First-principles data

[r2SCAN meta-GGA] amorphous InGaZnO4 of low density (5.24 g/cm³), O atom (bonded to 2 Ga and 1 Zn; to 2 Ga and 2 Zn without the defect; 2.74 Å from the defect) at an O vacancy holding one H (charge -1; as H on metal; the missing O was bonded to 2 Ga and 1 Zn; nearest metals Ga at 1.7 Å, Ga at 1.8 Å, Zn at 3.1 Å, Zn at 3.3 Å and In at 3.4 Å) (remark: such values missed their lab check; a learned potential made the glass; metals trap two of the electrons, and in HSE06 such forms are almost never as stable as charge +1): quadrupole coupling C_Q of ¹⁷O = -4.06 MHz, field-gradient asymmetry η = 0.75